Mo2Nb in I4/mmm, (001) facet, 9.5 Å thick layer; DFT-r2SCAN; work function: 3.81 eV
CaGa3Mg in I-4m2, (100) facet, 6.3 Å thick layer; DFT-PBEsol (remark: doubtful: the cells may differ in a second way, such as a distortion that only some of them made, so their differences needn't come from the stated change); work function: 3.96 eV
AuCZr3 in Cmcm, (110) facet, 12.9 Å thick layer; DFT-HSE06; work function: 3.07 eV
La5AgZn4, (110) film, about 8 Å thick; DFT-r2SCAN; work function: 3.12 eV
Au3InMg2Y3 in Amm2, (010) facet, 6.5 Å thick layer; DFT-PBEsol; work function: 3.36 eV
Al4Ca in I4/mmm, (100) facet, 4.3 Å thick layer; DFT-r2SCAN; work function: 3.98 eV
CFeLaN in P4/nmm, (100) facet, 9.0 Å thick layer; MS1; work function: 2.79 eV
AsRh, (100) slab, around 11 angstroms thick, outermost arsenic swapped out for zirconium; DFT-PBEsol; work function: 2.99 eV
CaC2-type C2Ce, (110) facet, 7.9 Å thick layer; DFT-HSE06; work function: 2.43 eV [measured: C2Ce (I4/mmm): work function = 2.49 eV]
GeO, As substituting for O in a sheet, 12.5% As; DFT-r2SCAN (remark: doubtful); work function: 4.92 eV
Ga2LaPd2Sc, (10-10) slab, around 12 angstroms thick, outermost gallium swapped out for zinc; optPBE-vdW; work function: 4.34 eV
Ge2Hf3SiTi3 in P-62m, (10-10) facet, 12.1 Å thick layer; DFT-r2SCAN; work function: 3.77 eV
Cu3Pt4 in I4/mmm, (100) facet, 4.1 Å thick layer; r2SCAN+SOC; work function: 4.95 eV
CoPt3Se8 in R-3m, nanosheet, 2 layers thick; rVV10; work function: 5.62 eV
GaZr2 in P63/mmc, (11-20) facet, 9.6 Å thick layer; DFT-PBEsol; work function: 4.04 eV
NiSi in Pmmn, (100) facet, 5.9 Å thick layer; DFT-r2SCAN; work function: 5.00 eV [measured: NiSi (Pnma): work function = 4.84 eV (approximate value)]
Cu3Ni2Pt in Cm, (010) facet, 7.8 Å thick layer; vdW-DF-C09; work function: 4.50 eV
CrGa2Sb2 in Ibam, (010) surface, 17.5 Å film; TASK (remark: doubtful); work function: 4.41 eV
CuMg5 in P-62m, (10-10) facet, 13.8 Å thick layer; TM; work function: 3.45 eV
La4Sc, (110) slab, roughly 8 Å in thickness, corresponding to a {100} face of the cubic parent; DFT-PBEsol; work function: 2.96 eV
SrAu2ZnGa in I-4m2, (100) surface, 8.6 Å film; DFT-PBEsol; work function: 3.61 eV
AgIrMoW in Pmm2, (010) facet, 15.7 Å thick layer; DFT-HSE06; work function: 4.92 eV
Hf2GaN in R-3m, (11-20) surface, 9.5 Å film; DFT-PBEsol; work function: 3.45 eV
Sn2Se3 in P-3m1, sheet, 1 layer; MS0; work function: 4.99 eV
Rh2O3(II)-type Fe2O3 in Pbcn, (100) facet, 10.3 Å thick layer; DFT-r2SCAN; work function: 5.01 eV [measured: Fe2O3 (R-3c): work function = 5.4 eV]
Nb2Si2Ta in P4/mbm, (101) facet, 12.3 Å thick layer; DFT-PBEsol; work function: 3.97 eV
RuTi3 in Cmcm, (010) facet, 4.4 Å thick layer; DFT-r2SCAN; work function: 4.24 eV
AsBaF in Cmcm, (001) facet, 10.8 Å thick layer; DFT-r2SCAN (remark: doubtful); work function: 2.80 eV
CoGeZr2 in P21/m, (110) facet, 9.0 Å thick layer; WC; work function: 4.18 eV
InTi3 in Fm-3m, (110) facet, 4.6 Å thick layer; v2-sregTM (remark: doubtful: the cells may differ in a second way, such as a distortion that only some of them made, so their differences needn't come from the stated change); work function: 4.05 eV
Ga2In2La3 in C2/m, (010) facet, 4.1 Å thick layer; BEEF-vdW; work function: 2.81 eV
α-Cr, (311) facet, 8.9 Å thick layer; DFT-r2SCAN; work function: 4.05 eV [measured: Cr (Im-3m): work function = 4.5 eV (approximate)]